indium zinc oxide (amorphous, 5 In per 1 Zn), O atom (bonded to 3 In at 1.99 to 2.11 Å), quenched sample no. 1, free of defects by r2SCAN (remark: such values missed their lab check; a learned potential made the glass) -> NQCC C_Q for ¹⁷O 4.71 MHz, EFG asymmetry parameter η 0.11